Simulation summary

SevenNet-0 (machine-learned potential) run on Hf3ZrTi2N6 (C2/m, monoclinic) (remark: without LO-TO splitting) finished: highest optical phonon frequency at Γ = 489 1/cm
DFT-PBEsol run on SnSi3CGe3 (Cm, monoclinic) (remark: without LO-TO splitting) finished: highest optical phonon frequency at Γ = 747 1/cm
Stillinger-Weber (force field) run on Hg3Zn2SeTe4 (Cm, monoclinic) (remark: without LO-TO splitting) finished: highest optical phonon frequency at Γ = 292 1/cm
MEAM (force field) run on CoCu (P-3m1, trigonal) (remark: without LO-TO splitting) finished: highest optical phonon frequency at Γ = 260 1/cm